When the point defect Mn_Hf in monoclinic hafnium oxide (P2_1/c) (total spin moment of 4 μB in the +1 charge state and 3 μB in the 0 charge state) is calculated with HSE06 hybrid DFT (remark: the spin is unsure; the host also self-traps holes; from an extrapolated curve; such barriers missed their lab check, and real ones can be far lower), the classical hole trapping barrier from configuration-coordinate potential energy curves, defect charge 0 before capture is 0.06 eV and the non-radiative hole-capture barrier by Marcus theory, starting from charge state 0 is 0.07 eV.
We ran HISS on the F_C–Va_Si complex in 4H-silicon carbide (hexagonal (h) Si site and quasicubic (k) C site, spin moment 1 μB (q = -2) and 0 μB (q = -3), metastable at q = -3) (remark: such barriers missed their lab check, and real ones can be far lower) and found that its classical barrier to electron trapping by the defect in charge state -2, from configuration-coordinate curves is 0.00 eV and its Marcus barrier for electron capture in charge state -2 is 0.00 eV.
When the H_i–O_i complex in low quartz (silica) (M_tot = 1 μ_B at q = 0, M_tot = 0 μ_B at q = -1, metastable state at q = -1) is calculated with HISS (remark: such barriers missed their lab check, and real ones can be far lower), the classical barrier to electron trapping by the defect in charge state 0, from configuration-coordinate curves is 1.10 eV, the Marcus barrier for electron capture in charge state 0 is 0.81 eV and the non-radiative hole-capture barrier by Marcus theory, starting from charge state -1 is 0.13 eV.
We ran r2SCAN meta-GGA on the point defect Y_Si in β-silicon nitride (M_tot = 1 μ_B at q = -2, M_tot = 0 μ_B at q = -3, metastable state at q = -2) (remark: one charge is never the lowest (negative U); such barriers missed their lab check, and real ones can be far lower) and found that its classical barrier to electron trapping by the defect in charge state -2, from configuration-coordinate curves is 0.28 eV, its Marcus barrier for electron capture in charge state -2 is 0.20 eV and its non-radiative hole-capture barrier by Marcus theory, starting from charge state -3 is 1.02 eV.
We ran DD-r2SCAN on the Se_Si–H_i complex in diamond cubic silicon (Fd-3m) (total spin moment of 0 μB in the +1 charge state and 1 μB in the 0 charge state) (remark: depends on the cell's size; from an extrapolated curve; such barriers missed their lab check, and real ones can be far lower) and found that its classical barrier to electron trapping by the defect in charge state +1, from configuration-coordinate curves is 0.05 eV.
When a vacancy of Ga in wurtzite GaN (P63mc) (net spin 3 μB at charge 0 and 2 μB at charge -1) is calculated with HISS (remark: the spin is unsure; from an extrapolated curve; such barriers missed their lab check, and real ones can be far lower), the classical barrier to electron trapping by the defect in charge state 0, from configuration-coordinate curves is 0.80 eV and the classical hole trapping barrier from configuration-coordinate potential energy curves, defect charge -1 before capture is 0.60 eV.
We ran DD-r2SCAN on the point defect As_O in monoclinic gallium oxide (O site type: 3 × Ga at mean 1.91 Å, spin polarization 1 μB at q = 0 and 0 μB at q = -1) (remark: one charge is never the lowest (negative U); such barriers missed their lab check, and real ones can be far lower) and found that its classical barrier to electron trapping by the defect in charge state 0, from configuration-coordinate curves is 0.11 eV and its Marcus barrier for electron capture in charge state 0 is 0.11 eV.
We ran HISS on the point defect Mo_Zr in baddeleyite (zirconia) (total spin moment of 1 μB in the +1 charge state and 2 μB in the 0 charge state) (remark: the host also self-traps holes; from an extrapolated curve; such barriers missed their lab check, and real ones can be far lower) and found that its classical hole trapping barrier from configuration-coordinate potential energy curves, defect charge 0 before capture is 1.06 eV.